DFT results

## 4H-SiC [P63mc, No. 186], B–H defect pair (B_C–H_i), 4H polytype, charge -1, spin 1/2, on the quasi-cubic site of C, about Cs symmetry, nucleus: C with 4 Si at 1.87 to 1.88 Å, 3.45 Å from the atom with the most spin
HSE06 results
remark: this charge is never the stable one
principal ¹³C hyperfine value (smallest in size): 43.0 MHz
principal ¹³C hyperfine value (middle in size): 43.1 MHz
principal ¹³C hyperfine value (largest in size): 48.2 MHz
core-polarization part of the isotropic ¹³C hyperfine coupling: -0.89 MHz